{"compound": "clean monoclinic HfO2(001) slab", "system": "O atom (in C5HF6O2; bonded to C, and to Hf of the surface) of reacted hexafluoroacetylacetone (enol) (split into C5HF6O2 (on Hf and O) and H (on O)), coverage 0.95 per nm²", "method": "r2SCAN+rVV10", "remark": "the surface is metastable, as it has a lower form; other products may be lower", "r(O-C) [angstrom]": 1.34, "r(O_ads–Hf_surf) [angstrom]": 2.02, "vertical position with respect to the top non-H surface atom prior to adsorption [angstrom]": 1.1}
{"compound": "aqueous conversion of [Mn(C2H3O2)(OH)(H2O)4] (distorted octahedral, sextet, ligand bound by 1 carboxyl O) to [Mn(C2H3O2)(OH)(H2O)2] (trigonal bipyramidal, sextet, ligand bound by 2 carboxyl O)", "system": "balanced by liquid water; ligand, in any protonation state: acetate", "method": "ωB97M-V/SMD//B3LYP-D4 with no outer waters", "remark": "not checked against measurements", "ΔG°(25 °C) [kJ mol⁻¹]": -9.0}
{"compound": "α-cristobalite SiO2(101) with 4.9 single silanols per nm²", "system": "reaction O-H* + SbBr3 → O-SbBr2* + HBr (first ligand exchange), 1.63 nm² cell", "method": "transition-state theory on RPBE//r2SCAN+rVV10", "remark": "r2SCAN+rVV10 missed its lab check on barriers; a higher saddle may lie on the way", "log10 of the reaction rate per free site in s⁻¹ from the gas at 1 Torr and 100 °C": -14.0, "log10 of the reaction rate per free site in s⁻¹ from the gas at 1 Torr and 200 °C": -11.0, "log10 of the reaction rate per free site in s⁻¹ from the gas at 1 Torr and 300 °C": -9.1, "log10 of the reaction rate per free site in s⁻¹ from the gas at 1 Torr and 400 °C": -7.7}
{"compound": "MoI4* → MoI3* + I* step on Si-terminated Mo3Si(110) at a N(CH3)2 precoverage of 3.7 nm⁻²", "system": "1.35 nm² cell", "method": "r2SCAN+rVV10//rev-vdW-DF2", "remark": "the same calculation in rev-vdW-DF2 missed its lab check on clean surfaces' barriers; the barrier may be too high, as the path starts above the reactants' lowest state; the layer rearranges into a higher form than its reference, and a lower one may exist; the search may have missed a lower arrangement of the layer; any barrier to entering the layer is left out", "TS energy vs. gas-phase reactant [eV]": -0.55}
{"compound": "non-crystalline In–Ga–Zn oxide with [In]:[Ga]:[Zn] = 3:2:1", "system": "O atom (bonded to 1 In and 2 Ga; 3.70 Å from the defect) at interstitial H (charge -1; as H on metal; nearest metals In at 1.8 Å, Ga at 2.0 Å, Zn at 2.0 Å, Ga at 2.8 Å and Ga at 3.1 Å)", "method": "r2SCAN", "remark": "not checked against measurements; a learned potential made the glass; usually not the lowest form at this charge; without the cell's charged background, about 0.2 eV higher per unit of positive charge; with the core hole its sign may differ", "initial-state contribution to the O 1s binding energy shift from the average over O atoms in the defect-free film [eV]": -0.21, "O 1s binding energy shift in the initial-state approximation, relative to the same atom without the defect [eV]": -0.39}
{"compound": "beta-gallium oxide", "system": "calcium-on-gallium substitution complexed with an aluminum-on-gallium substitution (Ca_Ga–Al_Ga), charge +1, spin 1, on the Ga site with 6 O at a mean 2.00 Å and the Ga site with 6 O at a mean 2.00 Å, about C1 symmetry, nucleus: Ga with 4 O at 1.80 to 1.92 Å, 3.86 Å from the atom with the most spin", "method": "DD-PBE0 on HSE06 geometries", "remark": "the isotropic part lacks core polarization", "Fermi contact term for ⁶⁹Ga [MHz]": -36.3, "⁶⁹Ga anisotropic hyperfine parameter b (A∥ = a + 2b) [MHz]": 0.96}
{"compound": "a-In-Zn-O (cation ratio In:Zn = 1:2)", "system": "Zn atom (bonded to 4 O; 3.76 Å from the defect) at an O vacancy (charge +2; the missing O was bonded to 1 In and 3 Zn; nearest metals Zn at 1.8 Å, In at 2.5 Å, Zn at 2.5 Å, Zn at 2.6 Å and In at 3.3 Å)", "method": "HSE06 on r2SCAN geometries", "remark": "such values missed their lab check; a learned potential made the glass; includes a lasting rearrangement of the glass", "⁶⁷Zn C_Q [MHz]": 25.1}
{"compound": "amorphous Ga-Zn oxide (Ga:Zn = 1:5)", "system": "O atom (bonded to 4 Zn; 3.26 Å from the defect) at interstitial H (charge -1; as H on metal; nearest metals Zn at 1.6 Å, Zn at 1.7 Å, Zn at 2.5 Å, Zn at 3.0 Å and Ga at 3.0 Å)", "method": "LAK on r2SCAN geometries", "remark": "such values missed their lab check; a learned potential made the glass; usually not the lowest form at this charge; includes a lasting rearrangement of the glass; the sign means little, as η is near 1", "electric quadrupole coupling constant C_Q of the O-17 nucleus [MHz]": 1.91}